First-principles data

transition-state theory on r2SCAN+rVV10 run on amorphous phase of SiO2, one Cl2 molecule, diffusion bottleneck of a single cell, in an Si9O9 ring, centered 2.17 Å from the closest atom of the guest-free glass, closest contact d(Cl–O) = 2.71 Å (remark: not checked against measurements; a learned potential made the glass; may hold only below about 10^2 Pa; uncertain by an order of magnitude or more; a real film may be far more permeable) finished: log10 permeability coefficient (mol m⁻¹ s⁻¹ Pa⁻¹) for that cell at 25 °C, dilute gas = -37.6
transition-state theory on PBE0-D3(BJ) on r2SCAN+rVV10 geometries run on porous organosilicate glass (SiCOH) with a CH3:Si ratio of 2:3 (Si27C18O45H54 model), one CO2 molecule (remark: not checked against measurements; the glass is a bond-switching model; uncertain by an order of magnitude or more; a real film may be far more permeable; in some cells the gas only turns or shifts at the saddle, or the top is approximate, as no saddle converged, or a lower path may be missing, or one of the path's saddles is unconfirmed, so the barrier may be too low) finished: decadic logarithm of the gas permeability coefficient in mol/(m s Pa), low-concentration limit, 200 °C, median of 5 model cells = -12.0, decadic logarithm of the gas permeability coefficient in mol/(m s Pa), low-concentration limit, 400 °C, median of 5 model cells = -12.4